First-principles data

Si(001)-2×1 with all other surface sites capped by H, band of the antisymmetric C-H stretch of CH3 bonded to Ge (2 modes per cell) at the reacting site after the step SiH3CH3(g) → SiH3* + CH3* (at neighbouring atoms of two dimers in one row (bare Ge and bare Ge)), supercell cross-section 2.4 nm² by rev-vdW-DF2 (remark: not checked against measurements; the product may have lower forms) -> infrared intensity per cell for polarization perpendicular to the surface 0.4 km/mol
copper (Cu) (Fm-3m, No. 225), vacancy-mediated jump of one Zn solute atom into an adjacent vacant Cu site, jump vector (0, 0.5, 0.5) in fractional coordinates, jump length 2.53 Å by PBEsol (remark: not checked against measurements) -> activation barrier for the jump 0.57 eV
cubic gallium(III) arsenide, Ga monovacancy, charge 0, spin 3/2, about C3v symmetry, nucleus: As with 4 Ga at 2.45 to 2.47 Å, 7.96 Å from the atom with the most spin, mean of 3 alike by HSE06 -> eQV_zz/h at the ⁷⁵As nucleus 11.3 MHz, EFG asymmetry parameter η 0.55, atomic spin population (Voronoi partitioning) 0.037 electrons, local s-channel spin population (PAW-sphere projection) 0.001 electrons, p-orbital spin population in the atom's PAW sphere 0.021 electrons
OH-terminated amorphous HfO2 (6.7 OH nm⁻²), reaction Ru(tmm)(CO)3 → Ru(tmm)(CO)2* + CO (Ru(tmm)(CO)3 = tricarbonyl(trimethylenemethane)ruthenium) at a full inhibitor layer of butylphosphonic acid (bound by BuPO3H2 + OH* → PC4H10O3* + H2O; 3.3 per nm²), less one molecule per cell,, cell footprint 1.19 nm², gas pressure set to 10 Pa by transition-state theory on r2SCAN+rVV10 (remark: not checked against measurements; an unconfirmed saddle; one patch of a glass that a learned potential made; with estimated vibrations) -> log10(ν / s⁻¹) of the reaction out of the adsorbed state at 250 °C 13.2, log10 k_fwd (k_fwd in s⁻¹, adsorbed reactant) at 250 °C -8.2
NiO(100) at zero adsorbate coverage, etch step *Ni + *OH + HBr(g) → *Ni-Br + H2O(g) (HBr turning OH into H2O; once the site has reacted with 1 HBr), 1.38 nm^2 surface supercell by RPBE//r2SCAN+rVV10 (remark: not checked against measurements; a barrierless path may exist; no Hubbard U) -> activation energy Ea, referenced to the adsorbed state 0.50 eV, apparent activation barrier relative to the separated reactants 0.43 eV, Ea,rev (from the adsorbed products) 0.37 eV
TaBr* + H* → Ta* + HBr* on an Al-terminated Al3Ta(110) slab by rev-vdW-DF2 (remark: this method missed its lab check; a lower minimum lies just before the saddle; the top lies below the separated reactants or products) -> ΔE‡ from the separately adsorbed reactants 2.02 eV
gas-phase dissociation BMe2(PH3) → BMe2 + PH3 by ωB97M-V//ωB97X-D3(BJ) (remark: not checked against measurements) -> BDE at 0 K 0.86 eV
CCHCH(O)CHCCC adsorbed on Ru(10-11) by r2SCAN+rVV10//rev-vdW-DF2 (remark: the same calculation in rev-vdW-DF2 missed its lab check) -> formation energy (gas-phase references: CH4, H2O, H2) 7.55 eV